Computed values

crystal; system; functional; remark; result
pristine monoclinic ZrO2(-111); "surface Zr atom (bonded to 6 O, and to O of the adsorbate; 1.3 Å below the adsorbate-free surface's top heavy atom) beside intact adsorbed EtOH, at a coverage of 0.75/nm²"; r2SCAN+rVV10; -; "length of the shortest zirconium–oxygen bond 2.11 Å; largest bonded Zr–O distance 2.22 Å; r(Zr_surf–O_ads) 2.26 Å"
α-cristobalite SiO2(101) slab with single (Q3) silanols at a coverage of 4.9 nm⁻²; "Zr atom (in C6H20HfN3O3Zr; bonded to 2 O and 3 N) of the adsorbed product of the step Hf-O-H* + Zr(NMe2)4 → Hf-O-Zr(NMe2)3* + HNMe2 (earlier: HfCl4 binds at O-H and loses Cl as HCl, then H2O replaces the grafted group's Cl with OH, releasing HCl (three times)), at a coverage of 0.61/nm²"; r2SCAN+rVV10; the product may have lower forms; "length of the shortest zirconium–oxygen bond 2.02 Å; largest bonded Zr–O distance 2.38 Å; length of the shortest zirconium–nitrogen bond 2.04 Å; largest bonded Zr–N distance 2.18 Å; height along the surface normal, measured from the adsorbate-free slab's topmost heavy atom 2.7 Å"
gaseous tetraisopropoxozirconium (Zr(OiPr)4); Zr atom (bonded to 4 O), one molecule in free space; r2SCAN+rVV10; -; "length of the shortest zirconium–oxygen bond 1.93 Å; largest bonded Zr–O distance 1.94 Å"